Computed values

We ran ωB97X-D3(BJ) on the gas-phase oxidative addition IrCp(CO) + HCl → IrHCpCl(CO) and found that its ΔS_r(T = 298 K, P = 1 bar) is -157.8 J/(mol K) and its ΔZPVE from reactants to products is 12.4 kJ/mol.
When the formation of Al(N(CH3)2)* and Br* from Al(N(CH3)2)Br* on the Al-terminated (110) facet of Al3Ta is calculated with harmonic transition-state theory on r2SCAN+rVV10//rev-vdW-DF2 (remark: the same calculation in rev-vdW-DF2 missed its lab check on barriers), the log10 k_fwd (s⁻¹) at 200 °C is 4.1, the log10 k_fwd (s⁻¹) at 300 °C is 5.8, the log10 k_fwd (s⁻¹) at 400 °C is 6.8 and the base-10 logarithm of the per-site reverse rate constant in s⁻¹ at 300 °C and unit coverages is 13.1.
When one excess Sn atom in methyl-terminated silicate glass (SiCOH) having 2 methyl groups per 3 Si atoms (q = 0, ensemble mean over amorphous models, lowest-energy site in each) is calculated with r2SCAN (remark: this method missed its lab check; the glass is a bond-switching model), the d_min(Sn–X), X = any neighbouring atom is 1.76 Å.
When a C atom (bonded to 2 O and C) of intact adsorbed EtCOOH on dried amorphous SiO2 substrate with exposed, strained silicon sites and 1.4 × 10¹⁴ free OH groups per cm² (adsorbate coverage of 0.69 per nm²) is calculated with r2SCAN on r2SCAN+rVV10 geometries (remark: one small patch, and a learned potential made the glass; the surface is metastable, as it has a lower form; at best metastable, as a reacted form is lower), the atoms-in-molecules (AIM) charge on C in the ground state is 1.57 e.
We ran ωB97M-V//ωB97X-D3(BJ) on the gas-phase dissociation GaH(NH3)⁻ (in loosely held pieces) → Ga(NH3)⁻ (as loosely held pieces) + H (remark: not checked against measurements; the ion is at best metastable; a dipole-bound anion wouldn't show in this basis) and found that its D(0 K) is 2.69 eV.
We ran scalar-relativistic PBE0 on the isolated neutral Ge–Rb diatomic system (lowest unrestricted SCF solution located) (remark: unlike r2SCAN's) and found that its twice the total spin projection (2S_z) at 0.5 Å is 1 and its twice the total spin projection (2S_z) at 2.2 Å is 1.
When tricarbonyl(trimethylenemethane)ruthenium adsorbed on a full inhibitor layer of butylphosphonic acid (bound by BuPO3H2 + H* → PC4H10O3* + H2; 5.1 per nm²) on Si(100)-2×1:H, with a single H on every dimer atom (simulation cell cross-section 1.18 nm²) is calculated with transition-state theory on r2SCAN+rVV10 (remark: not checked against measurements; with estimated vibrations), the log10[k_des,mol (s⁻¹)] at 150 °C is 12.2.
We ran B3LYP-D4/C-PCM with 12 explicit outer waters on aqueous [In(C2H8N2)(H2O)4]³⁺ (octahedral, singlet, ligand bound by 2 amine N; ligand, in any protonation state: ethylenediamine) and found that its ⟨r(In–N_amine)⟩ is 2.256 Å, its d_avg(In–OH₂) is 2.223 Å, its number of hydrogen bonds donated to outer-sphere water molecules is 11 and its number of solute–outer water hydrogen bonds with the solute as acceptor is 3.
When O_i near the a-HfO2/a-InGaZnO4 interface (0.5 Å into the amorphous HfO2 from interface 1, bonded to 1 O + 1 Zn at charge +2, bonded to 1 Hf + 1 In + 1 Zn at charge -2) is calculated with HISS (remark: one site in one model; includes a wider rearrangement of the stack; the defect moves or rebonds away from this site; not converged with the cell's size; its depth differs with its charge; the same calculation in HSE06 missed its lab check), the effective correlation energy U_eff at charge state -1 is -1.47 eV.
We ran scalar-relativistic r2SCAN on the isolated neutral Ca–Hg diatomic system (lowest state found, E_int/V_nn, with V_nn the nuclear repulsion energy) (remark: not checked against measurements) and found that its screening function φ(1.3 Å) is 0.00287, its screening function φ(1.4 Å) is 0.00213, its screening function φ(1.5 Å) is 0.00159, its screening function φ(1.6 Å) is 0.00121, its screening function φ(1.8 Å) is 0.000700 and its screening function φ(2 Å) is 0.000404.
We ran r2SCAN on w-AlN:B with B at 16.7% of cation sites ((0001) film, +1% biaxial strain, Al40B8N48 SQS cell, homogeneous polarization switching via the h-BN-like structure) and found that its P_s along c (ΔP/2) is 138.6 μC/cm².
We ran LC-ωPBE-D3(BJ)/SMD//B3LYP-D4 on the wet-etch step in which aqueous F⁻ breaks the B-N bond of the SiBN cluster model B(OH)2-NHSiH3 (with 3 extra explicit water molecules and 1 M etchant, via an associative route) (remark: this method missed its lab check) and found that its effective activation Gibbs energy at 25 °C (maximum rise above the lowest preceding minimum, reactants included) is 73.8 kJ/mol and its per-bond log10 TST rate (rate in s⁻¹) for 1 M etchant at T = 25 °C is -0.1.
When the gas-phase dissociative ionization e⁻ + Nb(NtBu)Cl3 → Nb(NtBu)Cl2⁺ + Cl + 2 e⁻ is calculated with ωB97M-V//ωB97X-D3(BJ) (remark: not checked against measurements), the E_th (thermochemical, 0 K) is 12.17 eV.
When the W-O pair (W on Cu's site and interstitial O) in Cu (Fm-3m) (108-site supercell, 1.89 Å apart, sharing 3 host neighbours, O beside 3 Cu) is calculated with r2SCAN (remark: not checked against measurements), the binding energy (positive for attraction) is 0.446 eV.
When cubic TiN (Fm-3m, #225) ([111] tensile test under a steady hydrostatic tensile preload of 2 GPa, otherwise free to deform, stress and strain zeroed after preloading) is calculated with r2SCAN (remark: past the first instability in r2SCAN), the stiffness of the softest long-wavelength acoustic mode at a tensile strain of 15% is 53.6 GPa, the stiffness of the softest long-wavelength acoustic mode at a tensile strain of 22.5% is -31.6 GPa and the stiffness of the softest long-wavelength acoustic mode at a tensile strain of 35% is -134.2 GPa.
When the reaction MoO2Cl2 → MoO2Cl* + Cl* at a full inhibitor layer of butanethiol (bound by BuSH → C4H9* + S* + ½ H2; 2.7 per nm²) on bare (110) face of tungsten (1.48 nm² supercell, gas pressure 10 Pa) is calculated with transition-state theory on r2SCAN+rVV10 (remark: not checked against measurements; from a constrained structure, not a true saddle; the adsorbed precursor is ionized, so this holds only at about one per cell; the inhibitors move aside, over an unknown barrier; the top may be a constrained point on the way into the layer; with estimated vibrations), the lg(A/s⁻¹) for the forward reaction of the adsorbed reactant, T = 400 °C is 12.0 and the log10 of the rate constant from the adsorbed state in s⁻¹ at 400 °C is 6.0.